Computed values

formula & symmetry & method & result \\
\hline
monoclinic ZrRuF$_8$ & P2/m, No. 10 & r2SCAN+rVV10 & computed smallest direct band-gap energy E$_g$,dir 0.87 eV \\
monoclinic SrZnSn$_5$ & Cc, No. 9 & DFT (r2SCAN) & computed smallest direct band-gap energy E$_g$,dir 0.52 eV \\
orthorhombic Sr$_2$MgO$_2$(SO$_4$) & Pmma, No. 51 & DFT (r2SCAN) & computed smallest direct band-gap energy E$_g$,dir 4.51 eV \\
monoclinic La$_2$AgTiO$_6$ & P2$_1$/c, No. 14 & hybrid DFT (HSE06) & computed smallest direct band-gap energy E$_g$,dir 1.80 eV; calculated density 6.44 g/cm^3; energy relative to the most stable decomposition products 120 meV per atom \\
Zr3O5Se & R-3m & hybrid DFT (HSE06) & computed smallest direct band-gap energy E$_g$,dir 2.18 eV; computed band gap in the presence of spin-orbit coupling 2.04 eV \\
Sr2GeO4 & P21/c & hybrid DFT (HSE06) & computed smallest direct band-gap energy E$_g$,dir 5.52 eV \\
monoclinic La$_2$MgPtSe$_5$ & P2$_1$, No. 4 & r2SCAN+rVV10 & computed smallest direct band-gap energy E$_g$,dir 0.85 eV \\
monoclinic Mg$_9$Sb$_4$As$_2$ & C2/m, No. 12 & HSE06+D3 & computed smallest direct band-gap energy E$_g$,dir 1.51 eV; calculated density 3.95 g/cm^3; energy relative to the most stable decomposition products 44 meV per atom \\
tetragonal BaCrRuH$_7$ & P4$_2$/mmc, No. 131 & hybrid DFT (HSE06) & computed smallest direct band-gap energy E$_g$,dir 0.46 eV \\
cubic Li$_2$ZnF$_4$ & Fd$\bar{3}$m, No. 227 & r2SCAN+U & computed smallest direct band-gap energy E$_g$,dir 5.84 eV \\
half-Heusler YAuSn & - & hybrid DFT (HSE06) & computed smallest direct band-gap energy E$_g$,dir 1.45 eV \\
tetragonal Be$_2$SiSe$_4$ & I$\bar{4}$, No. 82 & hybrid DFT (HSE06) & computed smallest direct band-gap energy E$_g$,dir 2.86 eV \\